DFT results

Calculations on monoclinic Ag3POSe3 (Cm, No. 8) with PBEsol yield an atomic volume of 22 Å³/atom.
With PBEsol, we obtain for trigonal Zn4HgCdO6 (P3m1, No. 156) an atomic volume of 13 Å³/atom.
With EAM (force field), we obtain for orthorhombic Al10Cu2PtAg3 (Amm2, No. 38) an atomic volume of 16 Å³/atom.
Calculations on Sn3SiC2 (P1) (at 5 GPa) with PBEsol yield an atomic volume of 18 Å³/atom.
Calculations on CaPtGe2 (R-3m) with r2SCAN+rVV10 yield an atomic volume of 20 Å³/atom.
Calculations on trigonal W4Mn5 (P-3m1, No. 164) with PBEsol yield an atomic volume of 13 Å³/atom.
Calculations on Li5PO (P4/mmm) with PBEsol yield an atomic volume of 11 Å³/atom.
With r2SCAN, we obtain for tetragonal ULi4O5 (I4/m, No. 87) (+2.25% biaxial strain in the (001) plane) an atomic volume of 10 Å³/atom.
With r2SCAN, we obtain for tetragonal CuAuPt4Co2 (P4mm, No. 99) (+1.5% biaxial strain in the (110) plane) an atomic volume of 14 Å³/atom.
Calculations on tetragonal InPt4Sc5 (P4/mmm, No. 123) with PET-OMat-S (machine-learned potential) yield an atomic volume of 19 Å³/atom.
Calculations on tetragonal Ga2In3N5 (I-4m2, No. 119) with PBEsol yield an atomic volume of 14 Å³/atom.
Calculations on orthorhombic AgCuNi (Imma, No. 74) (at 4.5 GPa) with PBEsol yield an atomic volume of 12 Å³/atom.